Crystal; Space group; System; lab value; Functional; Remark; Result
chalcopyrite zinc germanium diphosphide; -; ε_[001] = +0.5%, uniaxial; unstrained ZnGeP2 (chalcopyrite, I-42d): hole mass 0.5 m_e; PBEsol; -; "hole mass (harmonic mean over directions) 0.220 m_e; energy relative to the unstrained cell 0.132 meV/atom; uniaxial stress, positive in tension 0.464 GPa"
ReSTe; P-6m2, #187; -; -; PBE+D3(BJ); without LO-TO splitting; highest zone-center phonon 368 cm-1